DFT results

Al₂O₃ in No. 166 by r2SCAN -> total magnetic moment per atom 0.0 Bohr magnetons per atom
PaInRa₂O₆ in No. 123 by r2SCAN -> total magnetic moment per atom 0.0 Bohr magnetons per atom
Zr₈Sc₁₂CsB₄S₁₈ in No. 25 by r²SCAN+rVV10 -> total magnetic moment per atom 0.0 Bohr magnetons per atom
SnK₄Se₄ in No. 114 by r²SCAN+rVV10 -> total magnetic moment per atom 0.0 Bohr magnetons per atom
CdZnSe2 in P-4m2 by HSE06+D3 -> total magnetic moment per atom 0.0 Bohr magnetons per atom
ordered InTe₀.₂₅Se₀.₇₅ in No. 156 by r²SCAN+rVV10 -> total magnetic moment per atom 0.0 Bohr magnetons per atom
Sc₂BC₂ in No. 139 by r2SCAN -> total magnetic moment per atom 0.0 Bohr magnetons per atom
Mg₅Ca₃F₁₆ in No. 14 by r²SCAN+rVV10 -> total magnetic moment per atom 0.0 Bohr magnetons per atom
Hg3TeSe2 in C2 by r²SCAN+D4 -> total magnetic moment per atom 0.0 Bohr magnetons per atom
Pt₈Ti₈Si₇Sb in No. 216 by PBEsol -> total magnetic moment per atom 0.0 Bohr magnetons per atom
L10 RhV by r2SCAN -> total magnetic moment per atom 0.0 Bohr magnetons per atom
CuPt₄Pd₉Cr₈Mg₂ in No. 123 by r²SCANh -> total magnetic moment per atom 0.0 Bohr magnetons per atom